formula, space group, theory, magnetic moment [μB/atom]
BaZrO3, "I4/mcm, #140", HSEsol, 0.0